r2SCAN run on orthorhombic Sr₃ZrSe₅ in Pnma, orthorhombic finished: formation energy = -1.99 eV per atom
r2SCAN+rVV10 run on AuPCl in C2/m, no spin finished: formation energy = -0.35 eV per atom
r2SCAN run on orthorhombic Tc₅RuSb in Cmce, orthorhombic finished: formation energy = -0.01 eV per atom
r2SCAN run on orthorhombic MgB₇ in Amm2, orthorhombic finished: formation energy = -0.04 eV per atom